crystal & symmetry & system & theory & remark & result \\
\hline
monoclinic ZrO2 & P21/c & Pd on Zr's site, net spin 1 μB at charge -1 and 0 μB at charge -2, in a metastable form at charge -2 & HSE06 & a lower electronic state was found; such barriers missed their lab check, and real ones can be far lower & classical barrier to electron trapping by the defect in charge state -1, from configuration-coordinate curves 0.31 eV; Marcus activation energy for electron capture by the defect in charge state -1 0.28 eV \\
4H-SiC & P63mc & As on Si's site next to P on C's site, on the hexagonal site of C and the quasi-cubic site of Si, net spin 1 μB at charge +1 and 0 μB at charge 0 & HISS & one charge is never the lowest (negative U); the same atoms are lower as another defect; from an extrapolated curve; such barriers missed their lab check, and real ones can be far lower & classical barrier to electron trapping by the defect in charge state +1, from configuration-coordinate curves 0.01 eV \\